At the DFT (r2SCAN) level, Mn4Fe3Al [Fmmm] shows an energy of formation of 0.01 eV/atom.
At the HSEsol level, Ca3MoO6 [P21/c] shows an energy of formation of -2.80 eV/atom.
At the r²SCAN+rVV10 level, Pd2AuBi [Fm-3m] shows an energy of formation of -0.20 eV/atom.
According to r²SCAN+rVV10, BaMg2Cl6 [P-31m] has an energy of formation of -2.46 eV/atom.
According to r²SCAN+rVV10, Ca3Au2Bi2 [Immm] has an energy of formation of -0.79 eV/atom.
According to r²SCANh, Mg3Zn12SnSe16 [I-4m2] has an energy of formation of -0.94 eV/atom.
According to r²SCAN+rVV10, Pb7Bi [Fm-3m] has an energy of formation of 0.01 eV/atom.
According to hybrid DFT (HSE06), In3(PO4)2 [I-43d] has an energy of formation of -1.97 eV/atom.
At the DFT (r2SCAN) level, RbPd4Se2 [Cmmm] shows an energy of formation of -0.49 eV/atom.
At the DFT (r2SCAN) level, Zr3SiO [Cmcm] shows an energy of formation of -1.64 eV/atom.
According to DFT (r2SCAN), Gd7LuNb8O32 [C2] has an energy of formation of -3.41 eV/atom.
According to DFT (r2SCAN), Y3Rh5Ga2 [R-3m] has an energy of formation of -0.90 eV/atom.
According to DFT (r2SCAN), Sc2VC2 [C2/c] has an energy of formation of -0.65 eV/atom.
At the DFT (r2SCAN) level, Sc12Co5In [Immm] shows an energy of formation of -0.24 eV/atom.
According to DFT (r2SCAN), Ti3Cu4Ga4 [Immm] has an energy of formation of -0.29 eV/atom.
At the DFT (r2SCAN) level, Al32N [P-43m] (spin polarisation off) shows an energy of formation of -0.03 eV/atom.